Simulation summary

Q: What does r2SCAN meta-GGA give for an O atom (bonded to 2 In and 1 Ga; 3.11 Å from the defect) at an O vacancy (charge +2; the missing O was bonded to 1 In, 1 Ga and 2 Zn; nearest metals In at 2.3 Å, Zn at 2.4 Å, Zn at 2.5 Å, Ga at 2.8 Å and Zn at 3.4 Å) in amorphous InGaZnO4 of low density (5.24 g/cm³) (remark: not checked against measurements; a learned potential made the glass; without the cell's charged background, about 0.2 eV higher per unit of positive charge; with the core hole its sign may differ)?
A: The O 1s BE shift (initial state only) vs. mean O BE of the defect-free film is 0.64 eV and the initial-state O 1s core-level shift (CLS) from the same atom's binding energy in the pristine structure is 0.11 eV.